{"compound": "GdNi4Si (gadolinium nickel silicide)", "space_group": "Cmmm, No. 65", "method": "r²SCAN", "cell volume per atom [A^3/atom]": 13}
{"compound": "YAlO3 (yttrium aluminum oxide)", "space_group": "Pnma, No. 62", "system": "(001) facet, 5.2 Å thick", "method": "PBEsol", "VBM depth below vacuum [eV]": 5.7}
{"compound": "Y8Si3Te3Se", "space_group": "R-3m", "system": "neutral Se interstitial, 30-atom cell", "method": "HISS", "density of states N(E) averaged over approximately EF ± 0.4 eV [states/eV per atom]": 0.263}
{"compound": "CaZn3Ge2 (calcium zinc germanide)", "space_group": "C2/m, No. 12", "system": "(110) facet, 7.8 Å thick", "method": "r2SCAN-L", "remark": "doubtful: it includes the strain energy of another functional's geometry", "surface energy [J m-2]": 0.7}